Computed values

When SrNi2Al9 in P6/mmm is calculated with DFT (r2SCAN), the rms displacement at 298 K (Sr, c) is 0.094 Å, the rms displacement at 298 K (Sr, perpendicular to c) is 0.130 Å, the rms displacement at 298 K (Ni, c) is 0.072 Å, the rms displacement at 298 K (Ni, perpendicular to c) is 0.068 Å, the rms displacement at 298 K (Al, c) is 0.086 Å and the rms displacement at 298 K (Al, perpendicular to c) is 0.093 Å.

When Cs2RbV3F12 in P-1 is calculated with r2SCAN+U, the rms displacement at 298 K (V, a) is 0.103 Å, the rms displacement at 298 K (V, b) is 0.087 Å, the rms displacement at 298 K (V, c) is 0.087 Å, the rms displacement at 298 K (F, a) is 0.152 Å, the rms displacement at 298 K (F, b) is 0.142 Å and the rms displacement at 298 K (F, c) is 0.141 Å.

When K2LiTiAs2 in Ibam is calculated with r2SCAN+rVV10, the rms displacement at 298 K (K, a) is 0.137 Å, the rms displacement at 298 K (K, b) is 0.133 Å, the rms displacement at 298 K (K, c) is 0.137 Å, the rms displacement at 298 K (Li, a) is 0.128 Å, the rms displacement at 298 K (Li, b) is 0.142 Å and the rms displacement at 298 K (Li, c) is 0.139 Å.

When BaCo(PO4)2 in R-3 is calculated with r2SCAN+U, the rms displacement at 298 K (Ba, c) is 0.131 Å, the rms displacement at 298 K (Ba, perpendicular to c) is 0.086 Å, the rms displacement at 298 K (Co, c) is 0.074 Å, the rms displacement at 298 K (Co, perpendicular to c) is 0.055 Å, the rms displacement at 298 K (P, c) is 0.074 Å and the rms displacement at 298 K (P, perpendicular to c) is 0.062 Å.

When Li2C2O4 in P21/c is calculated with DFT (r2SCAN), the rms displacement at 298 K (O, a) is 0.148 Å, the rms displacement at 298 K (O, b) is 0.116 Å and the rms displacement at 298 K (O, c) is 0.113 Å.

We ran DFT (r2SCAN) on SrAg6O4 in Pnna and found that its rms displacement at 298 K (Ag, a) is 0.142 Å, its rms displacement at 298 K (Ag, b) is 0.138 Å, its rms displacement at 298 K (Ag, c) is 0.135 Å, its rms displacement at 298 K (Sr, a) is 0.104 Å, its rms displacement at 298 K (Sr, b) is 0.101 Å and its rms displacement at 298 K (Sr, c) is 0.112 Å.

We ran r2SCAN+U on MgNiSnO4 in Imma and found that its rms displacement at 298 K (Sn, a) is 0.064 Å, its rms displacement at 298 K (Sn, b) is 0.052 Å, its rms displacement at 298 K (Sn, c) is 0.059 Å, its rms displacement at 298 K (O, a) is 0.073 Å, its rms displacement at 298 K (O, b) is 0.070 Å and its rms displacement at 298 K (O, c) is 0.072 Å.

When Sr2P2S6 in P21/c is calculated with DFT (r2SCAN), the rms displacement at 298 K (S, a) is 0.123 Å, the rms displacement at 298 K (S, b) is 0.120 Å and the rms displacement at 298 K (S, c) is 0.117 Å.